Computed values

compound	space group	system	theory	result
NbGaO4	I-4	-	DFT (PBEsol)	lowest Γ-point phonon frequency excluding acoustic modes (imaginary reported as negative) 29.01 cm⁻¹; mean clamped-ion dielectric constant 2.461; polarization-averaged long-wavelength refractive index 1.569; optical anisotropy Δn (ne − no) 0.000
PbMg2S3	P-3m1	-	DFT (PBEsol)	lowest Γ-point phonon frequency excluding acoustic modes (imaginary reported as negative) 73.20 cm⁻¹; mean clamped-ion dielectric constant 7.907; average lattice thermal conductivity at room temperature 2.533 W/m·K; lattice thermal conductivity κ⊥ (normal to c) at room temperature 2.640 W/m·K; κL,c(300 K) 2.318 W/m·K; average κL at room temperature (isotopically pure) 2.550 W/m·K
cubic antiperovskite AuCa3N	-	uniaxially strained by +2.4% along [001]	HSE12s	lowest Γ-point phonon frequency excluding acoustic modes (imaginary reported as negative) 65.49 cm⁻¹
GeSi2	C2/m	-	DFT (PBEsol)	lowest Γ-point phonon frequency excluding acoustic modes (imaginary reported as negative) 99.16 cm⁻¹; average lattice thermal conductivity at room temperature 46.02 W/m·K; average κL at room temperature (isotopically pure) 51.23 W/m·K
Zn2Ag4Ge	Cmmm	-	PET-OMat-S (machine-learned potential)	lowest Γ-point phonon frequency excluding acoustic modes (imaginary reported as negative) 45.28 cm⁻¹
Na2MgSnSe4	I-4	at 1 GPa	r2SCAN meta-GGA	lowest Γ-point phonon frequency excluding acoustic modes (imaginary reported as negative) 56.88 cm⁻¹; mean clamped-ion dielectric constant 4.666; polarization-averaged long-wavelength refractive index 2.160; optical anisotropy Δn (ne − no) -0.017
orthorhombic SiS2	Ibam	-3% uniaxial strain along [100]	rVV10	lowest Γ-point phonon frequency excluding acoustic modes (imaginary reported as negative) 89.21 cm⁻¹
Ag2Au3	C2/m	under 2 GPa	MACE-MPA-0 (machine-learned potential)	lowest Γ-point phonon frequency excluding acoustic modes (imaginary reported as negative) 59.70 cm⁻¹
Sn2Pb3S3Se2	R3m	under 2 GPa	r2SCAN meta-GGA	lowest Γ-point phonon frequency excluding acoustic modes (imaginary reported as negative) 29.23 cm⁻¹
Zn2AgZr3	P4/mmm	under biaxial strain of -0.8% in the (001) plane	PET-MAD-S 1.6 (machine-learned potential)	lowest Γ-point phonon frequency excluding acoustic modes (imaginary reported as negative) 82.07 cm⁻¹
In4Te2SeS	R3m	-	HSE06+D3	lowest Γ-point phonon frequency excluding acoustic modes (imaginary reported as negative) 13.43 cm⁻¹
B4 ZnO	-	under biaxial strain of +2.4% in the (10-10) plane	DFT (PBEsol)	lowest Γ-point phonon frequency excluding acoustic modes (imaginary reported as negative) 88.54 cm⁻¹
CrB-type YGe	-	under biaxial strain of -0.8% in the (001) plane	HSE06 hybrid DFT	lowest Γ-point phonon frequency excluding acoustic modes (imaginary reported as negative) 113.5 cm⁻¹
Al2InNP2	P3m1	under 16 GPa	r2SCAN meta-GGA	lowest Γ-point phonon frequency excluding acoustic modes (imaginary reported as negative) 53.12 cm⁻¹; average lattice thermal conductivity at room temperature 32.19 W/m·K; lattice thermal conductivity κ⊥ (normal to c) at room temperature 38.07 W/m·K; κL,c(300 K) 20.41 W/m·K; average κL at room temperature (isotopically pure) 32.24 W/m·K
Cu2HgSnS4	I-42m	+2% uniaxial strain along [110], other dimensions held	DFT (PBEsol)	lowest Γ-point phonon frequency excluding acoustic modes (imaginary reported as negative) 45.43 cm⁻¹
Mg5HgS3Se3	P3m1	-	DFT (PBEsol)	lowest Γ-point phonon frequency excluding acoustic modes (imaginary reported as negative) 22.44 cm⁻¹
BiScS2	C2/c	-2.4% uniaxial deformation along [010], cell otherwise fixed	r2SCAN meta-GGA	lowest Γ-point phonon frequency excluding acoustic modes (imaginary reported as negative) 27.05 cm⁻¹
In3P2As	P63mc	-	PET-MAD-S 1.6+D3(BJ) (machine-learned potential)	lowest Γ-point phonon frequency excluding acoustic modes (imaginary reported as negative) 29.56 cm⁻¹; average lattice thermal conductivity at room temperature 32.86 W/m·K; lattice thermal conductivity κ⊥ (normal to c) at room temperature 34.01 W/m·K; κL,c(300 K) 30.56 W/m·K; average κL at room temperature (isotopically pure) 32.97 W/m·K
CV2	P-3m1	+3% uniaxial deformation along [0001], cell otherwise fixed	HSE06 hybrid DFT	lowest Γ-point phonon frequency excluding acoustic modes (imaginary reported as negative) 192.3 cm⁻¹
Cu3PtGa4	P4/mmm	-	PET-OMat-S (machine-learned potential)	lowest Γ-point phonon frequency excluding acoustic modes (imaginary reported as negative) 11.78 cm⁻¹
NbIr2	I4/mmm	-	r2SCAN meta-GGA	lowest Γ-point phonon frequency excluding acoustic modes (imaginary reported as negative) 64.18 cm⁻¹
SnZn2Ba	R-3m	-	DFT (PBEsol)	lowest Γ-point phonon frequency excluding acoustic modes (imaginary reported as negative) 42.58 cm⁻¹
Fe3MoSi2	P4/mmm	uniaxially strained by +0.8% along [001]	DFT (PBEsol)	lowest Γ-point phonon frequency excluding acoustic modes (imaginary reported as negative) 142.5 cm⁻¹
InCu2Sn4	R-3m	+2% biaxial strain in the (11-20) plane	PET-OMAD-S (machine-learned potential)	lowest Γ-point phonon frequency excluding acoustic modes (imaginary reported as negative) 46.92 cm⁻¹
GaMn2AgTe4	I-42m	in the unit cell of AgMn2InTe4	DFT (PBEsol)	lowest Γ-point phonon frequency excluding acoustic modes (imaginary reported as negative) 41.07 cm⁻¹
NbV6	R-3	-	MACE-MPA-0 (machine-learned potential)	lowest Γ-point phonon frequency excluding acoustic modes (imaginary reported as negative) 117.7 cm⁻¹
AlCl3	R-3	under 3 GPa	CHGNet 0.3.0+D3(BJ) (machine-learned potential)	lowest Γ-point phonon frequency excluding acoustic modes (imaginary reported as negative) 120.4 cm⁻¹
InBiF4	C2/c	-	PET-MAD-S 1.6 (machine-learned potential)	lowest Γ-point phonon frequency excluding acoustic modes (imaginary reported as negative) -80.14 cm⁻¹
InNi2Y	R-3m	-	DFT (PBEsol)	lowest Γ-point phonon frequency excluding acoustic modes (imaginary reported as negative) 97.66 cm⁻¹
Tl2Sc2SSe3	P3m1	-	DFT (PBEsol)	lowest Γ-point phonon frequency excluding acoustic modes (imaginary reported as negative) 35.28 cm⁻¹
AlGa2AsSb2	I-4m2	-	PET-OMat-S (machine-learned potential)	lowest Γ-point phonon frequency excluding acoustic modes (imaginary reported as negative) 29.66 cm⁻¹
PbCuAsO4	P-1	under biaxial strain of -0.75% in the (001) plane	r2SCAN meta-GGA	lowest Γ-point phonon frequency excluding acoustic modes (imaginary reported as negative) 52.25 cm⁻¹; mean clamped-ion dielectric constant 4.316; polarization-averaged long-wavelength refractive index 2.078